Calculated properties

r²SCAN+rVV10 run on P-62m Pd2Si(0001) on P-3m1 HfSe2(0001) finished: shortest distance across = 2.58 Å, interface dipole = -0.51 eV
r²SCAN+rVV10 run on PtCoO2(0001) (R-3m) deposited on Lu2WO6(001) (P2/c) finished: shortest distance across = 1.98 Å, interface dipole = 0.60 eV